[optB86b-vdW] cubic Ge6 Ni7 Zr4 (space group Im-3m, no. 229), neutral zirconium-site vacancy, 34-atom simulation cell, with respect to the elemental phases (remark: doubtful: it includes the strain energy of another functional's geometry): formation energy = 2.77 eV
[HSE06] Li3LaAt6 (space group C2), neutral At vacancy (site 3 of 3), 30-atom cell, from the pure elements (remark: doubtful: it includes the strain energy of another functional's geometry): formation energy = 3.58 eV
[r2SCAN] monoclinic K2 Sb1 Te4 Y1 (space group P2/m, no. 10), neutral yttrium-site vacancy, 32-atom simulation cell, with respect to the elemental phases: formation energy = 7.38 eV
[HSE06] NbSi3C4 (space group Pm), neutral Si vacancy (site 4 of 6), 32-atom cell, from the pure elements (remark: doubtful: it includes the strain energy of another functional's geometry): formation energy = 4.24 eV